1. Ba2BiScTi2O9 (space group Cmmm): r²SCAN shifted to the HSE06 gap refractive index along the a axis at 589 nm 2.47, refractive index n along [010] at λ = 589 nm 2.49, c-axis refractive index at 589 nm 2.47
2. F₅RbSbTl (space group Cmcm, orthorhombic): r²SCAN shifted to the HSE06 gap refractive index along the a axis at 589 nm 1.73, refractive index n along [010] at λ = 589 nm 1.69, c-axis refractive index at 589 nm 1.72
3. Er₂HfK₂Se₆ (space group C2/m, monoclinic): r²SCAN+rVV10 shifted to the HSE06 gap n(589 nm, E ⊥ ab) 2.36, refractive index along the a axis at 589 nm 2.66, refractive index n along [010] at λ = 589 nm 2.68
4. CoO₆PtSb (space group P4₂nm, tetragonal): r²SCAN+U shifted to the HSE06 gap RI at 589 nm (polarization ⊥ c) 2.87, c-axis refractive index at 589 nm 2.99
5. Br₈MnPb₂Sr (space group P2/m, monoclinic): r²SCAN+U+rVV10 shifted to the HSE06 gap index of refraction at 589 nm for light polarized 31° from the c-axis 2.11, refractive index at 589 nm for light polarized at 32° to a 2.13, refractive index n along [010] at λ = 589 nm 2.13
6. AgCl₆CrRb₂ (space group P3̄m1, trigonal): r²SCAN+U+rVV10 shifted to the HSE06 gap RI at 589 nm (polarization ⊥ c) 1.81, c-axis refractive index at 589 nm 1.85
7. Ag2Cr2O7 (space group C2/m): r²SCAN shifted to the HSE06 gap refractive index along the a axis at 589 nm 2.84, refractive index n along [010] at λ = 589 nm 3.78, n(589 nm, E ⊥ ab) 3.86
8. H₂O₂Zn (space group P2₁2₁2₁, orthorhombic): r²SCAN shifted to the HSE06 gap refractive index along the a axis at 589 nm 1.58, refractive index n along [010] at λ = 589 nm 1.59, c-axis refractive index at 589 nm 1.58; vs experimental value: refractive index = 1.572 (wülfingite, at 589 nm, least principal value)
9. HgLi₂O₄Si (space group I4̄2m, tetragonal): r²SCAN shifted to the HSE06 gap RI at 589 nm (polarization ⊥ c) 1.94, c-axis refractive index at 589 nm 1.85
10. RbCrSn2Cl8 (space group P-1): r²SCAN+U+rVV10 shifted to the HSE06 gap RI (λ = 589 nm, close to the ac-plane normal) 1.96, index of refraction at 589 nm for light polarized 41° from the c-axis 2.02, refractive index at 589 nm for light polarized at 42° to a 2.05
11. CrO₄Sr₂ (space group Pnma, orthorhombic): r²SCAN+U shifted to the HSE06 gap refractive index along the a axis at 589 nm 2.01, refractive index n along [010] at λ = 589 nm 1.95, c-axis refractive index at 589 nm 1.90
12. CeHo₃S₆ (space group P2₁/m, monoclinic): r²SCAN shifted to the HSE06 gap index of refraction at 589 nm along a principal axis tilted 45° from b 2.42, refractive index at 589 nm for light polarized at 41° to a 2.49, index of refraction at 589 nm for light polarized 36° from the c-axis 2.51
13. CeCs₂Pr₂Se₆ (space group C2/m, monoclinic): r²SCAN+rVV10 shifted to the HSE06 gap n(589 nm, E ⊥ ab) 2.28, refractive index along the a axis at 589 nm 2.69, refractive index n along [010] at λ = 589 nm 2.71
14. AgAlS2 (space group P3m1): r²SCAN shifted to the HSE06 gap RI at 589 nm (polarization ⊥ c) 2.65, c-axis refractive index at 589 nm 2.86; vs experimental value: AgAlS2 (chalcopyrite, I-42d): refractive index = 2.3
15. SrAs2 (space group P21/c): r²SCAN+rVV10 shifted to the HSE06 gap refractive index at 589 nm for light polarized at 53° to a 3.31, refractive index n along [010] at λ = 589 nm 3.85, index of refraction at 589 nm for light polarized 15° from the c-axis 3.94
16. Ag₂F₄Pd (space group I4/mmm, tetragonal): r²SCAN shifted to the HSE06 gap RI at 589 nm (polarization ⊥ c) 1.85, c-axis refractive index at 589 nm 1.79